Computed values

a mean-field microkinetic model on rev-vdW-DF2 (worse than guessing on published processes) predicts that thermal ALD of Ru on Ru(10-15) using Ru(Me-amd)2(CO)₂ and HCOOH (doses: 10 Pa for 2 s then 100 Pa for 10 s, with 5 s purges, Me-amd: N,N'-dimethylacetamidinate) (remark: this model missed its lab check; every site acts as a step edge in the model; the precursor already loosens a ligand as it lands; the model has no sink for the precursor's carbon, so any that stays limits growth; the precursor may go on decomposing, so the real window may end far lower; the film may be impure; by-products leave only because the model's crowding weakens their binding; the window has gaps) has a low-temperature edge of the ALD window for temperatures scanned from 50 to 400 °C of 100 °C. a mean-field microkinetic model on r2SCAN+rVV10//rev-vdW-DF2 (worse than guessing on published processes) predicts that thermal atomic layer deposition of Pt on Pt(111) from PtF₆ and HCOOH, with PtF₆ dosed first (doses: 10 Pa for 2 s then 100 Pa for 10 s, with 5 s purges) (remark: this model missed its lab check; near this end, the cycles swing, perhaps falsely, and their mean is taken) has a low-temperature edge of the ALD window for temperatures scanned from 50 to 400 °C of 150 °C.